| formula | system | method | remark | core-level W 4f7/2 binding energy (from the Fermi level, calibrated to one measured line) [eV] | core-level W 4f7/2 binding-energy shift (relative to the substrate's own line) [eV] | initial-state part of the W 4f7/2 shift (relative to the substrate's own line) [eV] | final-state (screening) part of the W 4f7/2 shift (relative to the substrate's own line) [eV] |
|---|---|---|---|---|---|---|---|
| bare W(110) | surface W atom (bonded to 10 W, and to Co of the adsorbate; level with the adsorbate-free surface's top heavy atom; one of 3 alike) beside the adsorbed product of the step Co(C5H5)(CO)* → Co(C5H5)* + CO* (earlier: CoCp(CO)2 dissociates at its bond to CO), coverage 0.88 per nm² | r2SCAN ΔSCF on r2SCAN+rVV10 geometries | its lab check passed, but had no case like this; the product may have lower forms | 31.18 | -0.21 | -0.04 | -0.17 |